{"formula": "rhombohedral cobalt nickel germanide (CoNiGe₄)", "sg": "R3̄m, #166", "case": "at 5 GPa", "xc": "MACE-MPA-0 (machine-learned potential)", "remark": "without LO-TO splitting", "ω_max(Γ) [cm^-1]": 236}
{"formula": "tetragonal lithium gallium sulfide (LiGaS₂)", "sg": "P4̄m2, #115", "xc": "PET-MAD-S 1.6+D3(BJ) (machine-learned potential)", "remark": "without LO-TO splitting", "ω_max(Γ) [cm^-1]": 421}